Simulation summary

Task: estimate the GGA-PBEsol result for CaCu2Si (space group R-3m).
Answer: elastic-constant Debye temperature TD 373.5 K

Task: estimate the r²SCAN result for ordered TiSi0.5Ge0.5 (space group No. 38).
Answer: lattice parameter a 3.630 Å, b lattice parameter 3.567 Å, c 9.471 Å, theoretical density 5.320 g cm⁻³ and average distance from each atom to its closest neighbor 2.506 Å

Task: estimate the HISS result for Ni2CuAl (space group Fmmm).
Answer: calculated Eg 0.00 eV

Task: estimate the r²SCAN result for KH (space group R3m).
Answer: theoretical density 1.480 g cm⁻³, average distance from each atom to its closest neighbor 2.814 Å, lattice parameter a 3.902 Å, c 20.48 Å and average K-site bond length (6 nearest neighbors) 2.826 Å
As measured, KH (Fm-3m) has a density of 1.43 g/cm³ (298 K).

Q: What does GAM give for ordered Cd0.25Hg0.75Te (space group No. 160) (at a pressure of 2 GPa)?
A: The volume per atom is 36.9 Å3/atom.

Q: What does r²SCAN give for NbRuNiAl (space group No. 119) (at a pressure of 8 GPa)?
A: The relative change in volume ΔV/V0 is -3.411 %.

Task: estimate the optB88-vdW result for AgSc2AsSe2 (space group I-4m2) (+3% uniaxial strain along [100]).
Answer: calculated Eg 1.06 eV

Q: What does GGA-PBEsol give for Ca2HgZnS4 (space group No. 160)?
A: The calculated minimum direct energy gap is 1.014 eV.

Task: estimate the GGA-PBEsol result for LiCo2Ge (space group No. 225).
Answer: electron-phonon resistivity at 300 K 4.7 uOhm cm

Q: What does GGA-PBEsol give for NaSc2BiO6 (space group No. 146) (at a pressure of 16 GPa)?
A: The volume per atom is 11.4 Å3/atom.

Task: estimate the MACE-MPA-0 (machine-learned potential) result for WSe4 (space group P4/mcc).
Answer: formation energy -0.21 eV/atom

Q: What does r²SCAN give for Zr2NbCo2 (space group Immm)?
A: The average DOS within approximately ±0.2 eV of the Fermi level is 0.850 states/eV per atom.

Task: estimate the r²SCAN result for Mg7Sn (space group No. 225).
Answer: calculated Eg 0.00 eV

Q: What does r²SCAN give for NaLiTiTeO6 (space group No. 146)?
A: The theoretical density is 4.261 g cm⁻³, the average distance from each atom to its closest neighbor is 1.951 Å, the lattice parameter a is 5.175 Å and the average distance between Na and its 6 nearest neighbours is 2.357 Å.

Q: What does PET-MAD-S 1.6 (machine-learned potential) give for Zr2TiNb6 (space group No. 69) (at a pressure of 6 GPa)?
A: The lowest Γ-point phonon frequency excluding acoustic modes (imaginary reported as negative) is 74.94 cm⁻¹.

Q: What does PET-MAD-S 1.6 (machine-learned potential) give for LaPdSi (space group No. 187) (uniaxial [1-100] strain of +1.2%)?
A: The volume per atom is 22.3 Å3/atom.

Q: What does MACE-MPA-0 (machine-learned potential) give for MgHg3ZnS5 (space group No. 160) (remark: without LO-TO splitting)?
A: The maximum zone-center phonon frequency (no LO-TO splitting) is 340 cm⁻¹.

Task: estimate the r²SCAN result for ordered Hf0.5Zr0.5Zn (space group No. 225).
Answer: formation energy -0.28 eV/atom

Q: What does mTASK give for InAlTe2 (space group Cc)?
A: The calculated minimum direct energy gap is 0.855 eV.

Task: estimate the HSE result for PbSi4C4Sn (space group No. 156) (cell parameters taken from GeSi4C4Sn).
Answer: lowest Γ-point phonon frequency excluding acoustic modes (imaginary reported as negative) -62.72 cm⁻¹

Task: estimate the SevenNet-l3i5 (machine-learned potential) result for Nb8Ga (space group No. 69) (remark: without LO-TO splitting).
Answer: maximum zone-center phonon frequency (no LO-TO splitting) 221 cm⁻¹

Task: estimate the r²SCAN result for PtNi3O6 (space group R3) (+3% biaxial strain in the (0001) plane, other dimensions held) (remark: without LO-TO splitting).
Answer: maximum zone-center phonon frequency (no LO-TO splitting) 589 cm⁻¹

Task: estimate the r²SCAN result for ZrZnSi (space group No. 187).
Answer: c-axis resistivity–mean free path product 42.23 10⁻¹⁶ Ω m²

Task: estimate the HISS+SOC result for Na2Cu2SSe (space group No. 38).
Answer: calculated Eg 2.14 eV